First-principles data

According to DFT-PBE, MoNiSiP [Pnma] has a magnetic moment per atom of 0.0 Bohr magnetons per atom. According to r2SCAN+rVV10, PbSnTeSe [R3m] has a magnetic moment per atom of 0.0 Bohr magnetons per atom.